Simulation summary

compound; symmetry; system; functional; average nearest-neighbor outward relaxation at the defect site [Å]; maximum displacement of a host atom from its unrelaxed position [Å]
KLi₂F₃; I4/mmm, no. 139; neutral Li monovacancy (V_Li), 54-atom cell; r²SCAN; 0.150; 0.397
WMo3S7Te; Pm; neutral S vacancy (site 7 of 7), 24-atom cell; r2SCAN+D3(BJ); -0.025; 0.077
Zr3Cr8Al; P3m1; neutral Cr vacancy (site 2 of 4), 36-atom cell; r²SCAN; -0.038; 0.119
Ba₂MgAl₃Ge₄; P-4m2, no. 115; neutral Al monovacancy (V_Al) (4-fold site), 30-atom cell; r²SCAN; 0.183; 0.205
ordered ZnS₀.₅Se₀.₅; Pmc2₁, no. 26; neutral Zn monovacancy (V_Zn) (site 1 of 4), 32-atom cell; r²SCAN; -0.093; 0.166
Mg₃Y₂Cu; R-3m, no. 166; neutral antisite Mg on the Cu sublattice (Mg_Cu), 24-atom cell; r²SCAN; 0.111; 0.115
Sc₄Ir₃Ag; R-3m, no. 166; neutral antisite Ir on the Ag sublattice (Ir_Ag), 32-atom cell; r²SCAN; -0.041; 0.046
ordered Zr₂.₅Ti₀.₅Zn₂; P4/mmm, no. 123; neutral Zn monovacancy (V_Zn) (site 1 of 2), 40-atom cell; r²SCAN; -0.075; 0.090
Ba₇Sb₄O; C2/m, no. 12; neutral Sb monovacancy (V_Sb) (7-fold site), 36-atom cell; r²SCAN; 0.054; 0.272
CaIrCoSi₂; I-4m2, no. 119; neutral antisite Ca on the Ir sublattice (Ca_Ir), 25-atom cell; r²SCAN; 0.235; 0.239
CuSnSbSe₃; P2₁/m, no. 11; neutral antisite Sb on the Se sublattice (Sb_Se) (next to 3 Cu), 24-atom cell; r²SCAN; 0.024; 0.498
HfZr₂S₄Se₂; P-3m1, no. 164; neutral antisite Se on the S sublattice (Se_S) (next to 3 Zr), 36-atom cell; r2SCAN+D3(BJ); 0.033; 0.040